Simulation summary

DFT-PBEsol predicts that Si₂C₃ in R3m (pressurized to 12 GPa) has an average DOS within approximately ±0.2 eV of the Fermi level of 0.055 states/eV per atom.
LDA (VWN) predicts that hcp indium in P6₃/mmc has an average DOS within approximately ±0.2 eV of the Fermi level of 0.463 states/eV per atom and an average Fermi velocity of 13.07 10⁵ m/s.
optB88-vdW predicts that Ti₂CS₂ in I4/mmm has an average DOS within approximately ±0.2 eV of the Fermi level of 0.308 states/eV per atom.
DFT-r2SCAN predicts that MoTiS₄ in P4̄m2 has an average DOS within approximately ±0.2 eV of the Fermi level of 0.180 states/eV per atom, a spin polarization near the Fermi level of 92.87 % and a highest spin moment of any atom of 1.576 Bohr magnetons.
DFT-PBEsol predicts that Fe3CoS2Se2 in Pm (-1% uniaxial strain along [100]) has an average DOS within approximately ±0.2 eV of the Fermi level of 0.762 states/eV per atom, an E_strain of 0.920 meV/atom and an axial stress under uniaxial loading (tensile positive) of -2.228 GPa.
rev-vdW-DF2 gives SnPtTe₄ in P2/m (-3% (010) biaxial strain, out-of-plane dimension fixed) (remark: doubtful) an average DOS within approximately ±0.2 eV of the Fermi level of 0.401 states/eV per atom.
DFT (LDA) gives TiNb₃Co₄ in P4/mmm (under biaxial strain of -2% in the (001) plane) an average DOS within approximately ±0.2 eV of the Fermi level of 1.639 states/eV per atom and a highest spin moment of any atom of 0.002 Bohr magnetons.
DFT-r2SCAN gives Mo₂Pt₂Cu in I4mm (at the lattice parameters of Mo₂Ag₂Cu) an average DOS within approximately ±0.2 eV of the Fermi level of 0.582 states/eV per atom.
WC gives a sheet of MoZrTaS6 (on the lattice of MoZrTaSe6) an average DOS within approximately ±0.2 eV of the Fermi level of 0.537 states/eV per atom and a highest spin moment of any atom of 1.468 Bohr magnetons.
SCAN gives Au₂AlSn in P6̄m2 an average DOS within approximately ±0.2 eV of the Fermi level of 0.262 states/eV per atom and an average Fermi velocity of 11.66 10⁵ m/s.
DFT-PBEsol predicts that Si₂Ge in P6₃/mmc (pressurized to 15 GPa) has an average DOS within approximately ±0.2 eV of the Fermi level of 0.407 states/eV per atom.
DFT-r2SCAN gives K₂TaBiO₆ in Amm2 an average DOS within approximately ±0.2 eV of the Fermi level of 0.200 states/eV per atom.